Mn4Co5Ga in R-3m, elements: metals / DFT-r2SCAN / energy cost of the most favourable interchange of two atoms of different species: -0.14 eV
BaGeMoO6 in Fddd / DFT-HSE06 / enthalpy of formation: -2.15 eV/atom
sodium hexachlorohafnate (Na2HfCl6) in R-3, (0001) face / HSE06, as a correction to r2SCAN+rVV10 / ionization potential from the HSE06 hybrid functional: 8.79 eV / depth of the HSE06 conduction band edge below the vacuum level at the most stable surface: 3.31 eV
Tb4Mg2Pd4H in Amm2, ISPIN = 1 / DFT-r2SCAN (remark: 4f levels left out) / theoretical energy gap: 0.00 eV
Ce4SnSb2 in I-42d / r2SCAN+rVV10 / magnetic moment per atom: 0.86 μB/atom
LaNiAs (10-13) in P6_3/mmc, ISPIN = 1 / DFT-r2SCAN / surface energy σ: 1.16 J/m²
Cu2Nb8O21 in C2/m, interstitial Al atom / the study of a defect (r2SCAN, against HSE06's band edges, with one trapped carrier's self-interaction removed) / ΔEf of the defect at midgap under optimal growth conditions for its formation: 3.09 eV / interstitial E_f at EF = Eg/2 (elemental chemical potential): -3.03 eV
Cs2NaAsBr6 in Fm-3m / HISS / theoretical electronic band gap at the HISS level: 3.51 eV / theoretical difference between the lowest direct and fundamental band gaps (E_dir − Eg) in HISS: 0.25 eV